1. tungsten aluminum germanide W4AlGe (space group I422, no. 97): PET-OMAD-S (machine-learned potential) E_f 0.12 eV per atom
2. BiSrBO4 (space group C2/m, no. 12), at the lattice parameters of BaBiBO4: HSE06 calculated bandgap energy 4.10 eV
3. ordered ZrIn0.5Al0.5 (space group I-4m2, no. 119): SCAN E_f -0.44 eV per atom
4. Mg2SO (space group Cmmm): PBEsol static dielectric constant κ 6.9
5. CuBiSeO (space group P4/nmm, no. 129), -0.75% (001) biaxial strain: PBEsol relative change in the (001) interplanar spacing 0.963 %
6. tungsten aluminum silicide W3Al2Si4 (space group C2, no. 5): PBEsol N(E) within ~0.2 eV of EF 0.421 states/eV per atom, Voigt–Reuss–Hill shear modulus 150.7 GPa, aggregate Young's modulus Y (VRH) 365.8 GPa, Poisson's ratio νH in the Hill approximation 0.214, aggregate compressional wave velocity VP 6.575 km s⁻¹, polycrystalline shear wave velocity 3.967 km s⁻¹
7. scandium aluminum nitride ScAl5N6 (space group P-4m2, no. 115), -1.6% (110) biaxial strain: PET-MAD-S 1.6 (machine-learned potential) directionally averaged lattice thermal conductivity κL at 300 K 116.8 W m⁻¹ K⁻¹, lattice thermal conductivity perpendicular to the c axis at 300 K 145.4 W m⁻¹ K⁻¹, κL along the c axis at 300 K 59.77 W m⁻¹ K⁻¹, orientation-averaged phonon thermal conductivity at 300 K for isotopically pure material 117.0 W m⁻¹ K⁻¹
8. Y2PbSnO6 (space group R-3): r²SCAN (remark: doubtful) reciprocal of the direction-averaged inverse hole effective mass 8.767 m_e
9. hexagonal perovskite Ta4Ba5O15, under uniaxial strain of -1.6% in the [1-100] direction: HSE06 mean lateral strain ε_lat 0.458 %
10. ordered Hf0.5Ti0.5In0.5Al0.5 (space group P4mm, no. 99): PET-OMat-S (machine-learned potential) bulk modulus B0 99 GPa
11. Al3BN4 (space group P-43m, no. 215): PBEsol+SOC mean atomic volume 9.2 Å3/atom
12. beryllium zinc telluride BeZn4Te5 (space group R3m, no. 160): PBE0+SOC calculated direct gap Eg,dir 2.846 eV
13. LaAgPdAu (space group Pmmm): vdW-DF3-opt1 mean atomic volume 20.7 Å3/atom
14. scandium iridium copper boride ScIr2CuB2 (space group Cmmm, no. 65): PET-OMat-S (machine-learned potential) bulk modulus B0 208 GPa
15. iridium tin selenide IrSnSe4 (space group C2/m, no. 12), +0.8% (100) biaxial strain: rVV10 (remark: without LO-TO splitting) top zone-centre optical mode 198 1/cm
16. intermetallic InCu3 (space group P-6m2, no. 187): LDA mean Fermi velocity ⟨vF⟩ 8.419 10⁵ m/s
17. Ni3Sn-type Rh3Mo: LDA N(E) within ~0.4 eV of EF 0.783 states/eV per atom
18. ordered Mg0.5Cd0.5O (space group R3m, no. 160): SOGGA bulk modulus B0 109 GPa
19. rubidium tantalate (RbTaO3) (space group R-3, no. 148): PBEsol calculated bandgap energy 4.40 eV
20. ordered MgSe0.5Te0.5 (space group P3m1, no. 156): PBE0+SOC calculated bandgap energy 3.02 eV
21. LuAuTe2 (space group R-3m): LAK electron effective mass m* 0.24 m_e
22. titanium vanadium indium carbide TiVInC (space group P63mc, no. 186): HSE06 mean atomic volume 14.0 Å3/atom
23. intermetallic CaZnAg4 (space group F-43m, no. 216): LDA mean atomic volume 18.5 Å3/atom
24. Cd3BeS3Te (space group P3m1): PBEsol Voigt–Reuss–Hill shear modulus 7.37 GPa, aggregate Young's modulus Y (VRH) 21.18 GPa, elastic constant C11 58.11 GPa, elastic constant C12 54.76 GPa, elastic constant C13 43.30 GPa, elastic constant C33 121.1 GPa